DFT results

HSE06+D3 run on zinc indium telluride [Fd-3m, no. 227] finished: magnetic moment = 0.00 μ_B/atom
r²SCAN+U run on Fe2NiSbO6 [P1, no. 1] finished: heat of formation = -1.56 eV per atom